Calculated properties

TiNi5BSi2 (Amm2) | PBEsol (remark: doubtful: the cell and its end members may not have kept one structure) | excess enthalpy over a mechanical mixture of P6̄2m Ti₆BSi₂ and P6̄2m Ni₆BSi₂: 64.39 meV atom⁻¹
hexagonal BNi₃Si₂Ti₃ (P6̄2m, hexagonal) | MACE-MPA-0 (machine-learned potential) (remark: doubtful: the cell and its end members may not have kept one structure) | excess enthalpy over a mechanical mixture of P6̄2m Ti₆BSi₂ and P6̄2m Ni₆BSi₂: 111.1 meV atom⁻¹